DFT results

Q: What does derived from HSE06 and from an estimate of the branch point (r²SCAN) give for HgMgSe$_2$ (Pmn2$_1$)?
A: The shifted BPE referenced to the bottom of the conduction band is 0.007 eV.